At the r2SCAN meta-GGA level, AgMg4ScS6 (Fddd) shows a density ρ of 3.37 g cm⁻³ and a cohesive energy per atom of 4.18 eV atom⁻¹. According to r2SCAN meta-GGA, Al2LuO6Sc (#26) has a density ρ of 6.39 g cm⁻³, a formation energy with respect to competing phases of 31 meV/atom and a cohesive energy per atom of 6.84 eV atom⁻¹. According to r2SCAN meta-GGA, CdHf3N16Sc8Zr4 (#160) has a density ρ of 7.08 g cm⁻³, a cohesive energy per atom of 6.70 eV atom⁻¹ and a total density of states (TDOS) at EF of 0.18 per eV per atom. According to r2SCAN meta-GGA, FLiOTi (#9) (non-spin-polarized) has a density ρ of 4.03 g cm⁻³, a cohesive energy per atom of 5.02 eV atom⁻¹ and a total density of states (TDOS) at EF of 0.378 per eV per atom. At the r2SCAN+rVV10 level, Sb2Te3Y3 (#139) shows a density ρ of 6.21 g cm⁻³, a formation energy with respect to competing phases of 36 meV/atom, a cohesive energy per atom of 4.67 eV atom⁻¹ and a total density of states (TDOS) at EF of 0.16 per eV per atom. According to r2SCAN+U, Ag4Co3IrO8 (#166) has a density ρ of 8.39 g cm⁻³ and a formation energy with respect to competing phases of 61 meV/atom. According to r2SCAN meta-GGA, LiCuO2 (C2/m) has a density ρ of 4.58 g cm⁻³, a formation energy with respect to competing phases of 26 meV/atom and a cohesive energy per atom of 4.04 eV atom⁻¹. At the r2SCAN+D4 level, AsMo7NbSe (#99) shows a density ρ of 9.13 g cm⁻³, a formation energy with respect to competing phases of 145 meV/atom and a total density of states (TDOS) at EF of 0.58 per eV per atom. At the DFT-LDA level, Pd3Zn (#123) shows a density ρ of 11.66 g cm⁻³, a formation energy with respect to competing phases of 17 meV/atom and a total density of states (TDOS) at EF of 0.57 per eV per atom. At the r2SCAN+rVV10 level, C2HfN4 (#15) shows a density ρ of 4.02 g cm⁻³, a formation energy with respect to competing phases of 64 meV/atom and a cohesive energy per atom of 6.52 eV atom⁻¹. At the r2SCAN meta-GGA level, δ′-Al3Li shows a density ρ of 2.28 g cm⁻³, a formation energy with respect to competing phases of 12 meV/atom, a cohesive energy per atom of 3.17 eV atom⁻¹ and a total density of states (TDOS) at EF of 0.30 per eV per atom. At the r2SCAN+rVV10 level, Cs2P3Rb3Sn (#14) shows a density ρ of 3.89 g cm⁻³, a formation energy with respect to competing phases of 17 meV/atom and a cohesive energy per atom of 2.51 eV atom⁻¹. According to r2SCAN meta-GGA, CaCu6O8 (Fm-3m) has a density ρ of 4.75 g cm⁻³, a formation energy with respect to competing phases of 78 meV/atom, a cohesive energy per atom of 4.25 eV atom⁻¹ and a total density of states (TDOS) at EF of 0.16 per eV per atom. At the r2SCAN+rVV10 level, Ba2CaBi2 (I-42d) shows a density ρ of 5.87 g cm⁻³, a formation energy with respect to competing phases of 62 meV/atom, a cohesive energy per atom of 3.44 eV atom⁻¹ and a total density of states (TDOS) at EF of 0.01 per eV per atom. According to HSE06 hybrid DFT, Cu2S (#193) has a density ρ of 5.19 g cm⁻³ and a formation energy with respect to competing phases of -54 meV/atom. When Cu2S (chalcocite, orthorhombic) is measured, the density is 5.6 g/cm³. At the r2SCAN meta-GGA level, Al2As4MgSi (#26) shows a density ρ of 3.64 g cm⁻³, a formation energy with respect to competing phases of 9 meV/atom and a cohesive energy per atom of 3.65 eV atom⁻¹. According to r2SCAN+U, MnO12V5 (#6) has a density ρ of 4.74 g cm⁻³. According to r2SCAN+U, B4NiO7 (#179) has a density ρ of 3.89 g cm⁻³ and a formation energy with respect to competing phases of -5 meV/atom. According to r2SCAN+rVV10, AlMnSi (#129) has a density ρ of 5.13 g cm⁻³, a formation energy with respect to competing phases of -57 meV/atom and a cohesive energy per atom of 4.35 eV atom⁻¹. At the r2SCAN meta-GGA level, In3SnO6 (R-3) shows a density ρ of 6.88 g cm⁻³, a formation energy with respect to competing phases of 107 meV/atom, a cohesive energy per atom of 4.45 eV atom⁻¹ and a total density of states (TDOS) at EF of 0.09 per eV per atom. According to r2SCAN meta-GGA, Au (#213) has a density ρ of 18.07 g cm⁻³, a formation energy with respect to competing phases of 65 meV/atom, a cohesive energy per atom of 3.36 eV atom⁻¹ and a total density of states (TDOS) at EF of 0.29 per eV per atom. Experiment gives Au (Fm-3m) a cohesive energy of 87.6 kcal/mol (298 K). Experiment gives Au (native gold, Fm-3m) a density of 19.3 g/cm³. At the r2SCAN meta-GGA level, In3Ga3As2P4 (I-42d) shows a density ρ of 4.84 g cm⁻³, a formation energy with respect to competing phases of 31 meV/atom and a cohesive energy per atom of 3.34 eV atom⁻¹. According to r2SCAN+rVV10, Au4Cs (#187) has a density ρ of 9.25 g cm⁻³, a formation energy with respect to competing phases of 98 meV/atom, a cohesive energy per atom of 3.25 eV atom⁻¹ and a total density of states (TDOS) at EF of 0.27 per eV per atom. At the r2SCAN meta-GGA level, O7V3 (#139) shows a density ρ of 3.80 g cm⁻³, a formation energy with respect to competing phases of 5 meV/atom, a cohesive energy per atom of 5.92 eV atom⁻¹ and a total density of states (TDOS) at EF of 0.11 per eV per atom. In experiments on O7V3 (C2/c), the density is 3.58 g/cm³. According to r2SCAN meta-GGA, BPt2Sc (#180) has a density ρ of 12.29 g cm⁻³, a cohesive energy per atom of 6.40 eV atom⁻¹ and a total density of states (TDOS) at EF of 0.16 per eV per atom. According to r2SCAN meta-GGA, LiRhBi (P63/mmc) has a density ρ of 9.75 g cm⁻³, a formation energy with respect to competing phases of 112 meV/atom, a cohesive energy per atom of 3.40 eV atom⁻¹ and a total density of states (TDOS) at EF of 0.47 per eV per atom. At the r2SCAN+rVV10 level, InMo3Re3Te8 (#146) shows a density ρ of 8.76 g cm⁻³, a formation energy with respect to competing phases of 76 meV/atom and a cohesive energy per atom of 4.50 eV atom⁻¹. According to r2SCAN meta-GGA, AlN (#156) (non-spin-polarized) has a density ρ of 3.30 g cm⁻³ and a cohesive energy per atom of 5.76 eV atom⁻¹. When AlN (P63mc) is measured, the cohesive energy is 1113 kJ/mol, or 5.768 eV per atom (heats of formation). When AlN (wurtzite, P63mc) is measured, the density is 3.26 g/cm³ (300 K). According to r2SCAN meta-GGA, Be4Cu3Ni (#139) has a density ρ of 6.34 g cm⁻³, a formation energy with respect to competing phases of 12 meV/atom, a cohesive energy per atom of 4.13 eV atom⁻¹ and a total density of states (TDOS) at EF of 0.30 per eV per atom. At the r2SCAN+rVV10 level, Cl8Na2Pb3 (#12) shows a density ρ of 4.15 g cm⁻³, a formation energy with respect to competing phases of 86 meV/atom and a cohesive energy per atom of 3.29 eV atom⁻¹. At the r2SCAN meta-GGA level, Os2Ru2Sn2TaY (#115) shows a density ρ of 13.36 g cm⁻³, a formation energy with respect to competing phases of 119 meV/atom and a cohesive energy per atom of 6.22 eV atom⁻¹. According to r2SCAN+rVV10, CdZnSe2 (P-4m2) has a density ρ of 5.52 g cm⁻³, a formation energy with respect to competing phases of 14 meV/atom and a cohesive energy per atom of 2.87 eV atom⁻¹.